Si5C3Ge2 (space group R3m), +1% biaxial strain in the (0001) plane, other dimensions held by GFN1-xTB (tight binding) -> electronic density of states near the Fermi level (within about 0.2 eV) 0.179 states/eV per atom
corundum-type In2S3 by DFT-PBEsol -> average electron effective mass 0.08 m_e
Fe2PtPd (space group Pmmm), on the lattice of Fe2PtNi by DFT-PBE -> avg. NN distance rNN 2.614 Å, average of the 12 shortest interatomic distances from the Pd site 2.620 Å
barium hafnium zirconium oxide Ba2HfZrO6 (space group P4/mmm, No. 123), +2.25% [001] uniaxial strain by HSE06@PBE -> computed direct gap Eg,dir 5.337 eV
RhCuAl2 (space group P4/mmm), +1% biaxial strain in the (001) plane by DFT-PBEsol -> lattice strain perpendicular to the (001) planes -1.329 %
copper zinc scandium sulfide CuZn2ScS4 (space group I-42m, No. 121) by DFT-PBEsol -> average electron effective mass 0.71 m_e
InBN2 (space group P3m1, No. 156) by DFT-PBEsol (remark: doubtful: the cell is unstable against strain in DFT) -> elastic constant C11 31.29 GPa, elastic constant C12 329.9 GPa, elastic constant C13 110.1 GPa, elastic constant C33 563.1 GPa, elastic constant C44 49.02 GPa
Ta3Al5 intermetallic (space group Pmmm, No. 47), (001) plane strained biaxially by +1% by PET-OMat-S (machine-learned potential) -> atomic volume 17 Å³ per atom